First-principles data

HfNbSi [#129]
functional: r²SCAN
states at the Fermi level: 0.40 per eV per atom